[r²SCAN] Al₃Ca₃PtSn₂ (P6̄2m, no. 189): nearest neighbours (Pt–Al) = 2.73 Å, nearest neighbours (Al–Sn) = 2.92 Å, nearest neighbours (Ca–Pt) = 2.98 Å
[r²SCAN] CrMn₂Na₃S₆ (C2/m, no. 12): nearest neighbours (Mn–S) = 2.38 Å, nearest neighbours (Cr–S) = 2.41 Å, nearest neighbours (Na–S) = 2.79 Å
[r²SCAN] BaGaGePt₂ (P4/nmm, no. 129): nearest neighbours (Pt–Ge) = 2.56 Å, nearest neighbours (Pt–Ga) = 2.60 Å, nearest neighbours (Ba–Pt) = 3.42 Å
[r²SCAN] RhPt6Cu2 (P42/mnm): nearest neighbours (Rh–Pt) = 2.68 Å, nearest neighbours (Pt–Cu) = 2.71 Å
[r²SCAN+rVV10] RbPuTeCl2 (Cmcm): nearest neighbours (Pu–Cl) = 2.68 Å, nearest neighbours (Pu–Te) = 3.15 Å, nearest neighbours (Rb–Cl) = 3.23 Å
[r²SCAN+rVV10] Cs₂Li₂P₂S₆ (C2/m, no. 12): nearest neighbours (P–S) = 2.03 Å, nearest neighbours (Li–S) = 2.43 Å, nearest neighbours (Cs–S) = 3.52 Å
[r²SCAN] CuEu₂H₄O₁₂S₂ (P2₁/c, no. 14): nearest neighbours (H–O) = 0.97 Å, nearest neighbours (S–O) = 1.45 Å, nearest neighbours (Cu–O) = 1.90 Å, nearest neighbours (Eu–O) = 2.39 Å
[r²SCAN] LaNiSn₃ (Pmn2₁, no. 31): nearest neighbours (Ni–Sn) = 2.50 Å, nearest neighbours (La–Ni) = 3.16 Å
[r²SCAN] Ba2NpVO6 (Fm-3m): nearest neighbours (V–O) = 1.99 Å, nearest neighbours (Np–O) = 2.18 Å, nearest neighbours (Ba–O) = 2.95 Å
[r²SCAN+rVV10] C₁₀H₁₆MgO₁₄ (P2/m, no. 10): nearest neighbours (H–O) = 0.97 Å, nearest neighbours (H–C) = 1.08 Å, nearest neighbours (C–O) = 1.23 Å, nearest neighbours (C–C) = 1.39 Å, nearest neighbours (Mg–O) = 2.04 Å
[r²SCAN+U+rVV10] FMn₅O₉ (P1, no. 1): nearest neighbours (Mn–O) = 1.84 Å, nearest neighbours (Mn–F) = 1.98 Å
[r²SCAN+U] CrLa₂O₅ (Pnma, no. 62): nearest neighbours (Cr–O) = 1.74 Å, nearest neighbours (La–O) = 2.33 Å
[r²SCAN] MgPd₈Ti₂ (C2/m, no. 12): nearest neighbours (Ti–Pd) = 2.60 Å, nearest neighbours (Mg–Pd) = 2.70 Å
[r²SCAN] K₂O₆PuRb₃ (C2/m, no. 12): nearest neighbours (Pu–O) = 2.02 Å, nearest neighbours (K–O) = 2.73 Å, nearest neighbours (Rb–O) = 2.77 Å
[r²SCAN] Cu₃Zn₇ (C2/m, no. 12): nearest neighbours (Cu–Zn) = 2.60 Å, nearest neighbours (Zn–Zn) = 2.62 Å
[r²SCAN] IrRh₄Ti₅ (P4/mmm, no. 123): nearest neighbours (Ti–Rh) = 2.64 Å, nearest neighbours (Ti–Ir) = 2.70 Å